Pt3SeTe5 (space group P31m), (10-10) surface, 18.1 Å film | r²SCAN | surface energy 0.8 J/m²
orthorhombic TaMoSi(010) slab (space group Ima2, orthorhombic), 9.0 Å thick | r2SCAN+SOC (remark: doubtful: it includes the strain energy of another functional's geometry) | surface energy 3.1 J/m²
rhombohedral SrTiSb₂(112̄0) slab (space group R3̄m, rhombohedral), 4.1 Å thick | WC (remark: doubtful: it includes the strain energy of another functional's geometry) | surface energy 0.7 J/m²
tetragonal AcZnAsO(101) slab (space group P4/nmm, tetragonal), 3.8 Å thick | GGA-PBEsol | surface energy 0.7 J/m²
monoclinic Pt₃S₄Te₂(110) slab (space group C2/m, monoclinic), 11.3 Å thick | HSE (remark: doubtful: it includes the strain energy of another functional's geometry) | surface energy 1.1 J/m²
tetragonal SrAg₂Al₂(100) slab (space group I4/mmm, tetragonal), 8.7 Å thick | rev-vdW-DF2 (remark: doubtful: it includes the strain energy of another functional's geometry) | surface energy 1.0 J/m²
trigonal MgTlO₆I(112̄0) slab (space group P312, trigonal), 7.8 Å thick | optPBE-vdW (remark: doubtful: it includes the strain energy of another functional's geometry) | surface energy 1.2 J/m²
wolframite-type InVO₄(001) slab, 7.4 Å thick | r²SCAN | surface energy 1.2 J/m²